Al2GeN4Zn (space group I-42m, tetragonal), Bi_Zn center, 1 out of 5 by HSE06 (remark: doubtful) → total spin moment per cell 0.250 Bohr magnetons, largest atomic spin magnetic moment 0.025 Bohr magnetons